DFT results

Within WC, the (010) surface of HfZr2Rh2NiAl3 (space group Amm2) (18.2 Å film) is found to have a calculated band gap of 0.0 eV. The (001) surface of TlO4Br (space group Pnma) (7.6 Å film) was studied in sX-LDA, where its calculated band gap equals 4.8 eV. The (1 0 0) surface of tetragonal Co2YSi2 (space group I4/mmm) (11.5 Å film) was studied in SCAN+rVV10, where its calculated band gap equals 0.0 eV. The (1 0 0) surface of orthorhombic KHS (space group Cmcm) (4.6 Å film) was studied in hybrid DFT (HSE06), where its calculated band gap equals 4.3 eV.